Calculated properties

GeAs2Te4 (R-3m, #166) (R-3m chemical order, 20% hetero-pairs) was studied in vdW-DF2 (remark: doubtful: it includes the strain energy of another functional's geometry), where its E_rel (reference: R-3m ordering, 40% unlike pairs) equals -13.78 meV/atom.
SrBi2S4 (R3m, #160) (R3m chemical order, 20% hetero-pairs) was studied in DFT-LDA (remark: doubtful: it includes the strain energy of another functional's geometry), where its E_rel (reference: R-3m ordering, 40% unlike pairs) equals 159.4 meV/atom.
Ca4As2HBr (R-3m, #166) (R-3m chemical order, 20% hetero-pairs) was studied in PET-OMat-S (machine-learned potential) (remark: doubtful: the cell's symmetry or starting geometry may have kept it from a lower structure), where its E_rel (reference: R-3m ordering, 40% unlike pairs) equals 215.5 meV/atom.
Within PET-MAD-S 1.6 (machine-learned potential), SnIn2Se4 (R-3m) (R-3m order with 20% unlike pairs) (remark: doubtful: it includes the strain energy of another functional's geometry) is found to have an E_rel (reference: R-3m ordering, 40% unlike pairs) of 17.95 meV/atom.